Simulation summary

Compound	System	Method	Remark	Result
wurtzite AlN containing 16.7 at.% yttrium relative to total cations	(0001) film, in-plane biaxial strain +2%, a single quasi-random Al₄₀Y₈N₄₈ configuration	PBEsol	not checked against measurements	c-axis longitudinal speed of sound under open-circuit conditions 8.75 km s⁻¹
elementary step SiF₂CH₃* → CH₃* + SiF₂* on the Ru/Si-terminated (110) surface of RuSi in the CsCl structure type	-	RPBE//rev-vdW-DF2	not checked against measurements	reaction energy relative to isolated adsorbed species, without coadsorbate interactions 0.68 eV
single gas-phase pair of neutral Fe and Cs atoms	lowest-energy electronic solution found	scalar-relativistic r²SCAN	-	highest occupied molecular orbital energy at a separation of 0.3 Å -2.84 eV; highest occupied molecular orbital energy at a separation of 0.35 Å -5.35 eV; highest occupied molecular orbital energy at a separation of 0.4 Å -7.17 eV; highest occupied molecular orbital energy at a separation of 0.45 Å -1.75 eV; highest occupied molecular orbital energy at a separation of 0.5 Å -2.39 eV; highest occupied molecular orbital energy at a separation of 0.6 Å -2.42 eV
Co_n cluster (n = 3) adsorbed on a 1T-phase HfS₂ monolayer	unreacted on the surface	PBEsol	the same calculation in r2SCAN+rVV10 missed its lab check; rests on an intact structure that is metastable against reacting with the surface	energy of the heaped or upright form less the flat-lying form 2.83 eV
sapphire (alumina)	Cr_Al defect, charge 0, spin 3/2, about C3 symmetry, nucleus: Al with 6 O at 1.85 to 1.97 Å, 2.8 Å from the atom with the most spin, mean of 3 alike	HSE06	the isotropic part lacks core polarization	aluminum-27 A-tensor principal value closest to zero 2.45 MHz; intermediate-magnitude principal value of the ²⁷Al hyperfine tensor 2.49 MHz; largest-magnitude principal value of the ²⁷Al hyperfine tensor 5.20 MHz
gas-phase reaction Si(tBu)(NMe2)3 → SiH(NMe2)3 + Me2C=CH2	-	CCSD(T)//PBE0-D3(BJ)	not checked against measurements	enthalpy of reaction at 298 K 89.7 kJ/mol
adsorbed CHCCHC on Ru(0001) with preadsorbed O at 3.9 atoms/nm²	slab cell with a surface area of 1.02 nm²	optB88-vdW//rev-vdW-DF2	the same calculation in rev-vdW-DF2 missed its lab check on clean surfaces	formation energy relative to CH₄(g) and H₂(g) 4.68 eV; adsorption energy difference from the bare surface (positive if weaker) 0.81 eV
gas-phase reaction Sn(hmds)2 → Sn(hmds) + hmds	hmds: bis(trimethylsilyl)amido	ωB97M-V//PBE0-D3(BJ)	not checked against measurements	bond strength as the dissociation enthalpy at T = 298 K 329.2 kJ/mol; Gibbs free energy change of the reaction at 298 K and 1 bar 256 kJ/mol; Gibbs free energy change of the reaction at 500 K and 1 bar 205 kJ/mol; Gibbs free energy change of the reaction at 700 K and 1 bar 154 kJ/mol
single gas-phase pair of neutral C and Tl atoms	lowest electronic state found, classical scattering, repulsive part of the potential, vs. center-of-mass energy	scalar-relativistic Hartree-Fock	not checked against measurements	transport cross-section σ_tr at E = 100 eV 2.99 Å²; transport cross-section σ_tr at E = 300 eV 1.74 Å²; transport cross-section σ_tr at E = 1000 eV 0.871 Å²; transport cross-section σ_tr at E = 3000 eV 0.403 Å²
w-Al₀.₆₇Sc₀.₃₃N with Zn at 12.5% of the metal sites and charge-balancing vacancies at 4.17% of the N sites	zero stress, one Al₂₆Sc₁₆Zn₆N₄₆ special quasirandom structure (SQS)	PBEsol	-	static k value perpendicular to the c-axis at fixed strain 10.68; ε_33^S (static) 15.87
wurtzite-structure AlN with 6.25% cation-site occupancy by hafnium and 2.08% charge-compensating metal-site vacancies	(0001) film, in-plane biaxial strain +1%, a single quasi-random Al₄₄Hf₃N₄₈ configuration	PBEsol	not checked against measurements	lattice constant a 3.179 Å; cell parameter c 4.963 Å
iridium interstitial in amorphous Si₃N₄	midgap Fermi level	DD-PBE0 on r²SCAN geometries	not checked against measurements; a learned potential made the glass; no lower charge was tried; the guest binds to a flaw of the glass in some cells	q of the most stable charge state -1 e